DFT results

Crystal; Case; Method; Rh–C distance in the transition state, breaking bond [Å]; Absolute value of the transition-state imaginary frequency, frozen slab [cm^-1]; net atomic Bader charges summed over the adsorbate in the transition state [e]; Zero-point energy correction to the forward activation energy [eV]
reaction Rh(hfac)(CO)2* → Rh(hfac)(CO)* + CO* on Rh(211) precovered with 1.1 hfac per nm²; 1.78 nm² cell, hfac: hexafluoroacetylacetonate; rev-vdW-DF2; 2.54; 95; -1.03; -0.02